Computed values

HSE06 run on Cd1 Ge2 P4 Zn1 (space group I-4, No. 82) finished: calculated lowest direct bandgap = 1.91 eV, calculated E_g^SOC = 1.83 eV
a learned potential, on slabs that it relaxed and DFT didn't run on Ag2Cd3Al (space group P63/mmc), face: (0 0 1) finished: average surface energy of the equilibrium crystal shape from slabs relaxed with a machine-learned potential rather than DFT = 0.78 J/m2, Wulff area fraction of the main facet family from slabs relaxed with a machine-learning potential but not with DFT = 34 %, Wulff shape flatness (MLIP-relaxed slabs, no DFT relaxation) = 1.25, Wulff shape elongation (MLIP-relaxed slabs, no DFT relaxation) = 1, Wulff shape sphericity (MLIP-relaxed slabs, no DFT relaxation) = 0.90, {001} contribution to the surface area of the equilibrium crystal shape (ECS), from slabs optimized with an ML potential rather than DFT = 34 %
r2SCAN run on Mo2 Ta1 Ti1 (space group Fm-3m, No. 225) finished: enthalpy of formation = -0.10 eV per atom
r2SCAN+D4 run on BiHgO2Cl (space group C2/m), (001) surface finished: specific surface energy = 0.38 J/m2
r2SCAN run on Co4 Ge7 Sc4 (space group I4/mmm, No. 139) finished: magnetic moment = 0.00 μB/atom
r2SCAN run on In1 Nb3 O6 (space group P-62m, No. 189) finished: calculated lowest direct bandgap = 0.38 eV
HSE06 run on Ba2 Bi2 O5 (space group P2_1/c, No. 14) finished: calculated E_gap = 2.81 eV
r2SCAN+rVV10 run on Mo1 O8 Pb2 S1 (space group I-4, No. 82) finished: magnetic moment = 0.00 μB/atom
r2SCAN run on SrCaF4 (space group P4/mmm) finished: mean atomic volume = 14.8 Å³ per atom
HSE06 run on F6 Tb1 Y1 (space group P321, No. 150) (remark: 4f levels left out) finished: calculated E_gap = 10.12 eV
r2SCAN0 run on Ga1 La1 Li2 O4 (space group I-42m, No. 121) finished: enthalpy of formation = -2.68 eV per atom
r2SCAN+rVV10 run on Se4 Si1 Te8 Zn11 (space group P1, No. 1) finished: magnetic moment = 0.00 μB/atom